Computed values

When the reaction OctPO3H2 → C8H18O3P* + H* (by O-H scission; OctPO3H2 = octylphosphonic acid) on amorphous HfO2 film surface with an areal OH density of 6.7/nm² (supercell area 2.39 nm², p_gas = 10 Pa) is calculated with transition-state theory on rev-vdW-DF2//r²SCAN+rVV10 (remark: this method missed its lab check on sticking probabilities; a lower path may exist; one patch of a glass that a learned potential made; with estimated vibrations), the log10 of the rate constant from the adsorbed state in s⁻¹ at 250 °C is 12.9.

When the reaction Ru(EtCp)(NC4H4) → C11H12NRu* + H* (by C-H scission, on the surface's metal atoms; Ru(EtCp)(NC4H4) = (ethylcyclopentadienyl)(pyrrolyl)ruthenium) at a full inhibitor layer of butanethiol (bound by BuSH → C4H9S* + ½ H2; 5.6 per nm²) on bare TiN(100) slab (slab cell with a surface area of 1.78 nm²) is calculated with rev-vdW-DF2//r²SCAN+rVV10 (remark: not checked against measurements; a structure isn't fully relaxed; from a constrained structure, not a true saddle; the inhibitors move aside, over an unknown barrier; the reference layer relaxed to a lower form), the ETS relative to the separated reactants is 6.08 eV and the transition-state energy difference between the inhibited and uninhibited surfaces (inhibited − uninhibited, each at its best site) is 6.36 eV.